NbSnS4 (space group P2/m, #10), nanosheet, 2 monolayers by PBE+D3(BJ) → density of states N(E) averaged over approximately E_F ± 0.2 eV 0.435 states/eV per atom
Mo4S7Te (space group Pm), Re substituting for Mo (site 3 of 4), 12.5% Re by PBE+D3(BJ) → cell length a 5.490 Å, lattice parameter b 3.171 Å, lattice parameter c 12.40 Å, average of the 6 shortest interatomic distances from the doping site 2.497 Å, volume change per atom -0.957 %
Ge3Sn2SiN8 (space group C2) by PBE → volume 12.5 Å3/atom
B1 indium mononitride by PBE (remark: doubtful) → G_H 89.05 GPa, isotropic Young's modulus in the Voigt–Reuss–Hill (VRH) scheme 225.0 GPa, elastic constant C11 243.8 GPa, elastic constant C12 115.8 GPa, elastic constant C44 111.1 GPa, Poisson's ratio (Hill) 0.263
YPtCu4 (space group F-43m, #216), neutral missing platinum atom (V(Pt)), 24-atom supercell, referenced to the pure elements by PET-OMat-S (machine-learned potential) → defect formation energy 2.25 eV
Si3C (space group R3m, #160) by PBEsol → volume 14.1 Å3/atom
MgHfTiO5 (space group Amm2, #38) by r2SCAN → hole effective mass m_h* harmonically averaged over directions 2.986 mₑ
indium monobismuthide (space group P4/nmm, #129), (100) face, 14.7 Å thick film by revPBE → work function Φ 3.93 eV
α-quartz SiO2 (space group P3221), (0001) surface, 9.1 Å film by PBE → E_vac − E_CBM 4.62 eV; vs observed: SiO2 (phase not stated): electron affinity = 0.9 eV
V2HfMoO8 (space group Cmmm, #65), substitutional nickel impurity at the vanadium site (Ni(V)), 1 of 4 replaced by PBE (remark: doubtful) → density of states N(E) averaged over approximately E_F ± 0.4 eV 0.531 states/eV per atom, total spin moment per cell 4.308 μ_B
CeAl2 (space group Fd-3m), neutral Al-on-Ce antisite, 24-atom cell, Al-rich by PBEsol → defect formation energy 0.04 eV
ordered K2Sn0.25Si0.75O3 (space group Pm, #6) by PBEsol → density 3.293 g cm⁻³, average nearest-neighbor distance ⟨d_NN⟩ 2.060 Å, cell length a 5.192 Å, lattice parameter b 9.872 Å, lattice parameter c 6.963 Å, interaxial angle β in the conventional cell 90.18 °